DFT results

[LAK on r2SCAN geometries] amorphous InGaZnO_x (In/Ga/Zn molar ratio 2/1/3), Zn atom (bonded to 4 O; 3.43 Å from the defect) at interstitial H (charge +1; as a hydroxyl; nearest metals Ga at 2.4 Å, In at 2.5 Å, Zn at 2.6 Å, Zn at 2.7 Å and In at 3.2 Å) (remark: such values missed their lab check; a learned potential made the glass; includes a lasting rearrangement of the glass): zinc-67 quadrupolar coupling C_Q = 24.8 MHz